According to ωB97X-D3(BJ), the protolysis transition state (AlH(CH3)2 + CH3CH(CH3)OH → Al(CH3CH(CH3)O)(CH3)2 + H2, gas phase) (singlet path) has an interatomic distance of the nascent H-H bond of 1.06 Å and a forming-bond H-H bond order (Mayer) of 0.43.

At the r²SCAN molecular dynamics level, a recoiling Si atom in SiO2 (α-quartz structure, bonded to 4 O, 180-atom cell at 0 K, kicked about 3° off [0001], 42° from pointing at a bonded neighbour, on a line that passes 0.9 Å from the O atom 4.3 Å ahead) shows a maximum displacement of the primary knock-on atom after a recoil of 11.9 eV of 0.96 Å, a maximum displacement of the primary knock-on atom after a recoil of 17.2 eV of 1.40 Å, a maximum displacement of the primary knock-on atom after a recoil of 20.6 eV of 1.86 Å, a maximum displacement of the primary knock-on atom after a recoil of 24.8 eV of 2.95 Å, a maximum displacement of the primary knock-on atom after a recoil of 29.7 eV of 3.41 Å and a maximum displacement of the primary knock-on atom after a recoil of 35.7 eV of 3.85 Å.

At the r²SCAN+rVV10 level, a surface O atom (bonded to Pt, and to C of the adsorbate; 0.9 Å above the adsorbate-free surface's top heavy atom) beside reacted acetic acid (split into C2H3O (on O and Pt) and OH (on Pt)) on Pt(111), with a quarter layer of O in fcc hollows (2×2) (coverage 0.94 per nm²) (remark: other products may be lower) shows a length of the O–Pt bond of 2.07 Å and a bond length between surface O and adsorbate C of 1.27 Å.

At the RPBE on r²SCAN geometries level, Cd diffusing by the vacancy mechanism in IrAl (space group Pm-3m, cubic) (on Al's site, paired with a vacancy of Al) (remark: not checked against measurements) shows a vacancy–solute binding energy, positive for attraction of -0.10 eV.